{"compound": "Hg₃Na₂KSbP", "space_group": "R3m, no. 160", "method": "HSE", "calculated VBM–CBM gap [eV]": 0.00}